Computed values

Q: What does RPBE give for diffusion of the pair of substitutional Cu and a vacancy on Al sites along the Σ5 (310)[001] symmetric tilt grain boundary in CsCl-type RhAl (remark: not checked against measurements)?
A: The segregation energy of the defect from the RhAl lattice interior (negative = trapped at the boundary) is -0.23 eV.